Calculated properties

InGaZnO₄ (amorphous, surface OH: 6.9 nm⁻²), band of the bend of OH bonded to Ga (the lower in wavenumber of 2 such; one mode per cell) at the reacting site before the step O-H* + SiMe3(NMe2) → O-SiMe3* + HNMe2, computational cell 1.2 nm² in area by PBEsol (remark: not checked against measurements; one small patch, and a learned potential made the glass; rough, from few k-points) → IR band intensity per simulation cell (sum over both field directions parallel to the surface) 74 km/mol
SiO₂ (amorphous, surface OH: 4.1 nm⁻²), band of the rock of CH3 bonded to N (mixed with the antisymmetric N-C stretch of CH3 bonded to N; the 2nd highest in wavenumber of 4 such; 2 modes per cell) at the reacting site before the step O-H* + O-SiMe2(NMe2)* → (O)2SiMe2* + HNMe2 (earlier: SiMe2(NMe2)2 binds at O-H and loses NMe2 as HNMe2), computational cell 1.5 nm² in area by rev-vdW-DF2 (remark: not checked against measurements; one small patch, and a learned potential made the glass) → per-cell infrared absorption intensity for light polarized normal to the surface 47 km/mol
Ir(111), with a quarter layer of O in fcc hollows (2×2), band of the C-C stretch of CH bonded to two C and Ru (mixed with the bend of CH bonded to two C and Ru; C-C stretch of CH2 bonded to two C; the highest in wavenumber of 4 such; one mode per cell) at the reacting site after the step Ru(EtCp)2 → C14H17Ru* + H* (Ru(EtCp)2 dissociates at a C-H bond of an ethyl's CH3), 1.0 nm² cell by PBEsol (remark: not checked against measurements; the product may have lower forms) → per-cell infrared absorption intensity for light polarized normal to the surface 0.4 km/mol
(0001) surface of β-Si₃N₄ bearing 6.0 NH₂ and 6.0 NH per square nanometer, band of the rock of NH2 bonded to Si (the higher in wavenumber of 2 such; 3 modes per cell) at the reacting site after the step N-H* + HfI4 → N-HfI3* + HI, computational cell 1.5 nm² in area by r²SCAN+rVV10 (remark: not checked against measurements; the product may have lower forms) → per-cell infrared absorption intensity for light polarized normal to the surface 7.4 km/mol
clean Mo(110), band of the Si-H stretch of SiH bonded to three Mo (one mode per cell) at the reacting site before the step Cl* + SiH3* → SiH3Cl (earlier: SiH3Cl dissociates at its bond to Cl), computational cell 1.1 nm² in area by rev-vdW-DF2 (remark: not checked against measurements) → per-cell infrared absorption intensity for light polarized normal to the surface 32 km/mol
clean Ru(0001), band of the antisymmetric C-H stretch of CH3 bonded to three Ru (2 modes per cell) at the reacting site after the step OMe* → O* + CH3* (earlier: OMe is adsorbed alone), computational cell 1.0 nm² in area by rev-vdW-DF2 (remark: not checked against measurements; the product may have lower forms) → per-cell infrared absorption intensity for light polarized normal to the surface 0.0 km/mol
hexagonal La₂O₃(0001) hydroxylated to 10.0 OH groups per nm², band of the Hf-O stretch of OH bonded to Hf and La (one mode per cell) at the reacting site after the step O-H* + O-HfCl3* → (O)2HfCl2* + HCl (earlier: HfCl4 binds at O-H and loses Cl as HCl), computational cell 1.2 nm² in area by r²SCAN+rVV10 (remark: not checked against measurements; one of several forms of this termination; the product may have lower forms) → per-cell infrared absorption intensity for light polarized normal to the surface 8.3 km/mol
(111) face of silicon with one hydrogen atom chemisorbed on each outermost atom, band of the bend of SiH bonded to three Si (8 modes per cell) at the reacting site after the step Si-H* + SiMe3(NMe2) → Si-SiMe3* + HNMe2, computational cell 1.2 nm² in area by PBEsol (remark: not checked against measurements; the product may have lower forms; rough, from few k-points) → IR band intensity per simulation cell (sum over both field directions parallel to the surface) 2200 km/mol